Calculated properties

Calculations on Nb4Ta3 (space group I4/mmm) with r²SCAN yield a DOS at the Fermi level (SOC included) of 1.32 per eV per atom and an E_coh with spin-orbit coupling of 6.85 eV atom⁻¹.
Calculations on Ti2Rh3Sn2 (space group R3m) with r²SCAN yield a DOS at the Fermi level (SOC included) of 0.76 per eV per atom.
Calculations on SnSc2S (space group R-3m) with r²SCAN yield a DOS at the Fermi level (SOC included) of 0.60 per eV per atom.
Calculations on Mg2Ir2In (space group P4/mbm) with r²SCAN yield a DOS at the Fermi level (SOC included) of 0.22 per eV per atom.
Calculations on Sc4HfCu5 (space group P4/mmm) with r²SCAN yield a DOS at the Fermi level (SOC included) of 0.68 per eV per atom and an E_coh with spin-orbit coupling of 4.39 eV atom⁻¹.
With r²SCAN, we obtain for BiPdAs2 (space group C2/m) a DOS at the Fermi level (SOC included) of 0.38 per eV per atom.
Calculations on MgAgAu2Zn2 (space group P-3m1) with r²SCAN yield a DOS at the Fermi level (SOC included) of 0.24 per eV per atom.
With r²SCAN, we obtain for TlPr2 (space group Pmmn) (remark: 4f levels left out) a DOS at the Fermi level (SOC included) of 0.61 per eV per atom.
Calculations on SnCo3B (space group Pm-3m) with r²SCAN yield a DOS at the Fermi level (SOC included) of 0.40 per eV per atom.
With r²SCAN, we obtain for PtMoZr2 (space group P4/mmm) a DOS at the Fermi level (SOC included) of 0.64 per eV per atom.
Calculations on HfZrMoPd (space group P4mm) with r²SCAN yield a DOS at the Fermi level (SOC included) of 0.63 per eV per atom.
With r²SCAN, we obtain for Zr3TaPd12 (space group P4/mmm) a DOS at the Fermi level (SOC included) of 0.60 per eV per atom.
With r²SCAN, we obtain for Rh4CaSb12 (space group Im-3) a DOS at the Fermi level (SOC included) of 0.35 per eV per atom.
With r²SCAN, we obtain for Al3Au9Sr (space group C2/m) a DOS at the Fermi level (SOC included) of 0.30 per eV per atom.
Calculations on IrCrBiO6 (space group P42nm) with r2SCAN+U yield a DOS at the Fermi level (SOC included) of 0.09 per eV per atom.
Calculations on Nb6VPt (space group Pm-3) with r²SCAN yield a DOS at the Fermi level (SOC included) of 0.97 per eV per atom and an E_coh with spin-orbit coupling of 6.23 eV atom⁻¹.